Calculated properties

We ran r²SCAN+D3(BJ)-ATM on TiHf2O6 in C2/m, #12 and found that its hole conductivity effective mass (directional harmonic mean) is 3.162 m_0. When Ta2Al3Sn in Fmmm is calculated with r²SCAN+SOC, the atomic volume is 21.7 Å³/atom. We ran PET-MAD-S 1.6+D3(BJ) (machine-learned potential) on Ag2RbFrTe2 in P-3m1, #164 (at p = 1.5 GPa) and found that its atomic volume is 33.7 Å³/atom. When Ga2In4P3As3 in P3m1, #156 is calculated with PET-OMAD-S (machine-learned potential), the GH is 29.54 GPa, the Young's modulus (Voigt–Reuss–Hill average) is 76.37 GPa, the elastic stiffness constant C11 is 106.0 GPa, the elastic stiffness constant C12 is 41.56 GPa, the elastic stiffness constant C13 is 34.67 GPa and the elastic stiffness constant C33 is 119.5 GPa.